Computed values

tetrakis(dimethylamido)hafnium adsorbed on bare Ru(10-10), coverage 1.09 per nm², intact / vdW-DF2 / shortest bond from adsorbate Hf to surface Ru 2.89 angstrom